CaAuInGa (C2/m), (110) surface, 8.2 Å film by r2SCAN (remark: doubtful) -> density of states within about 0.2 eV of the Fermi level 0.417 states/eV per atom
Au₄BaLa (P6/mmm) by r2SCAN -> density of states within about 0.2 eV of the Fermi level 0.583 states/eV per atom
Au₂In₃PtY₃ (P6̄2m), (101̄0) face, film 19.9 angstroms in thickness by LDA (remark: doubtful) -> density of states within about 0.2 eV of the Fermi level 0.663 states/eV per atom
AlAuScZn (F4̄3m) by MGGAC -> density of states within about 0.2 eV of the Fermi level 0.270 states/eV per atom, mean Fermi velocity 8.868 10⁵ m/s
Mg4PdBi (C2/c), (001) surface, 7.9 Å film by r2SCAN -> density of states within about 0.2 eV of the Fermi level 0.368 states/eV per atom
Cu₅NiRu₂ (P3m1), (112̄0) face, film 3.9 angstroms in thickness by HISS -> density of states within about 0.2 eV of the Fermi level 0.273 states/eV per atom, spin polarisation near the Fermi level 27.80 %, largest spin moment on one atom 1.853 μB
AuCu₃ (Pmmm) by r2SCAN+rVV10+SOC -> density of states within about 0.2 eV of the Fermi level 0.285 states/eV per atom, mean Fermi velocity 9.562 10⁵ m/s
InNi₂U₂ (P4/mbm), (100) face, film 7.4 angstroms in thickness by PBEsol -> density of states within about 0.2 eV of the Fermi level 2.280 states/eV per atom, spin polarisation near the Fermi level 44.30 %
NTiZr₂ (P6₃/mmc) by r2SCAN+D3(BJ)-ATM+SOC -> density of states within about 0.2 eV of the Fermi level 0.789 states/eV per atom
AuSn₄, (001) thin film, thickness of about 10 Å, with substitution of the outermost Sn by In by r2SCAN -> density of states within about 0.2 eV of the Fermi level 0.468 states/eV per atom
NbPd (C2/m), (100) face, film 18.1 angstroms in thickness by LDA -> density of states within about 0.2 eV of the Fermi level 0.879 states/eV per atom
PdRuSc₂ (P4/mmm) by OFR2 -> density of states within about 0.2 eV of the Fermi level 0.296 states/eV per atom, mean Fermi velocity 5.131 10⁵ m/s
Ru3RhAl4 (I4/mmm), (100) surface, 8.4 Å film by HISS -> density of states within about 0.2 eV of the Fermi level 0.296 states/eV per atom
La3PtTe2 (I4/mmm), (100) surface, 8.9 Å film by r2SCAN -> density of states within about 0.2 eV of the Fermi level 0.909 states/eV per atom
GdSi, (010) film, about 8 Å thick by HISS -> density of states within about 0.2 eV of the Fermi level 0.259 states/eV per atom, spin polarisation near the Fermi level 68.33 %, largest spin moment on one atom 7.317 μB
FeGa₃Ge₂La₃ (P6̄2m), (101̄0) face, film 6.2 angstroms in thickness by PBEsol -> density of states within about 0.2 eV of the Fermi level 1.047 states/eV per atom